* amorphous In-Ga-O with In:Ga = 1:5, Ga atom (bonded to 4 O; 3.68 Å from the defect) at interstitial H (charge -1; as H on metal; nearest metals Ga at 1.5 Å, In at 2.3 Å, Ga at 2.3 Å, Ga at 3.5 Å and Ga at 3.5 Å): LAK on r²SCAN geometries (remark: such values missed their lab check; a learned potential made the glass; usually not the lowest form at this charge; includes a lasting rearrangement of the glass) ⁷¹Ga QCC (C_Q) 20.0 MHz
* amorphous Ga-Zn-O with Ga:Zn = 2:1, Ga atom (bonded to 5 O; 3.60 Å from the defect) at an O vacancy (charge 0; the missing O was bonded to 3 Ga; nearest metals Ga at 1.5 Å, Ga at 1.9 Å, Ga at 2.2 Å, Ga at 3.1 Å and Zn at 3.4 Å): LAK on r²SCAN geometries (remark: such values missed their lab check; a learned potential made the glass; includes a lasting rearrangement of the glass; the sign means little, as η is near 1) ⁷¹Ga QCC (C_Q) 13.2 MHz
* amorphous Ga-Zn-O with Ga:Zn = 5:1, Ga atom (bonded to 5 O; 3.28 Å from the defect) at an O vacancy with one H 2.9 Å away (charge -1; as H on metal; the missing O was bonded to 3 Ga; the metals nearest to the vacant site are Ga at 1.5 Å, Ga at 1.6 Å, Ga at 2.1 Å, Ga at 3.1 Å and Ga at 3.5 Å): DFT (r2SCAN) (remark: such values missed their lab check; a learned potential made the glass; metals trap two of the electrons) ⁷¹Ga QCC (C_Q) 21.5 MHz, electric-field-gradient (EFG) asymmetry η 0.15
* a-Ga2O3, Ga atom (bonded to 4 O at 1.86 to 1.92 Å), pristine, quenched model 7: DFT (r2SCAN) (remark: such values missed their lab check; a learned potential made the glass) ⁷¹Ga QCC (C_Q) 13.9 MHz, electric-field-gradient (EFG) asymmetry η 0.53
* amorphous Ga-Zn-O with Ga:Zn = 1:1, Ga atom (bonded to 4 O; 3.25 Å from the defect) at interstitial H (charge -1; as H on metal; nearest metals Zn at 1.6 Å, Zn at 1.7 Å, Ga at 2.8 Å, Ga at 3.3 Å and Zn at 3.4 Å): DFT (r2SCAN) (remark: such values missed their lab check; a learned potential made the glass; usually not the lowest form at this charge; includes a lasting rearrangement of the glass) ⁷¹Ga QCC (C_Q) 12.7 MHz, electric-field-gradient (EFG) asymmetry η 0.41